Computed values

| crystal | symmetry | theory | result |
|---|---|---|---|
| Ga<sub>2</sub>Cu<sub>3</sub>Sc | P6<sub>3</sub>/mmc | r2SCAN | worst-axis ρ<sub>0λ</sub> 41.0 ×10⁻¹⁶ Ω m² |
| ScHf2Ru3 | P4/mmm | r2SCAN | worst-axis ρ<sub>0λ</sub> 14.5 ×10⁻¹⁶ Ω m² |
| La3Co2Ga2 | Immm | r2SCAN | worst-axis ρ<sub>0λ</sub> 42.9 ×10⁻¹⁶ Ω m² |
| Hf<sub>4</sub>AlN<sub>3</sub> | P6<sub>3</sub>/mmc | r2SCAN | worst-axis ρ<sub>0λ</sub> 27.2 ×10⁻¹⁶ Ω m² |
| Ni<sub>3</sub>Sc<sub>4</sub>C<sub>5</sub> | C2/m | r2SCAN | worst-axis ρ<sub>0λ</sub> 44.0 ×10⁻¹⁶ Ω m² |
| Al<sub>11</sub>PtY | C2/m | r2SCAN | worst-axis ρ<sub>0λ</sub> 15.3 ×10⁻¹⁶ Ω m² |
| AuAgMg<sub>2</sub>Ba | I4mm | r2SCAN | worst-axis ρ<sub>0λ</sub> 22.5 ×10⁻¹⁶ Ω m² |
| W2AlSi | P4mm | r2SCAN | worst-axis ρ<sub>0λ</sub> 58.2 ×10⁻¹⁶ Ω m² |
| CuPd<sub>7</sub>As<sub>2</sub> | I4/mmm | r2SCAN | worst-axis ρ<sub>0λ</sub> 17.2 ×10⁻¹⁶ Ω m² |
| Ga<sub>5</sub>Pt<sub>4</sub>La<sub>2</sub> | Fmmm | r2SCAN | worst-axis ρ<sub>0λ</sub> 43.8 ×10⁻¹⁶ Ω m² |
| Co<sub>4</sub>Ti<sub>4</sub>Ge<sub>7</sub> | I4/mmm | r2SCAN | worst-axis ρ<sub>0λ</sub> 34.1 ×10⁻¹⁶ Ω m² |
| CuTi<sub>2</sub>Si<sub>4</sub> | Cmcm | r2SCAN | worst-axis ρ<sub>0λ</sub> 59.1 ×10⁻¹⁶ Ω m² |
| AlPd<sub>4</sub>Mg<sub>2</sub>La | R-3m | r2SCAN | worst-axis ρ<sub>0λ</sub> 18.0 ×10⁻¹⁶ Ω m² |
| Sn<sub>2</sub>AuIrLa | P2<sub>1</sub>/m | r2SCAN | worst-axis ρ<sub>0λ</sub> 27.5 ×10⁻¹⁶ Ω m² |
| Ca2YAl9 | R-3m | r2SCAN | worst-axis ρ<sub>0λ</sub> 20.7 ×10⁻¹⁶ Ω m² |
| Zr<sub>2</sub>InBa<sub>3</sub>O<sub>9</sub> | P-3m1 | r2SCAN | worst-axis ρ<sub>0λ</sub> 42.8 ×10⁻¹⁶ Ω m²; current spin polarization -99 % |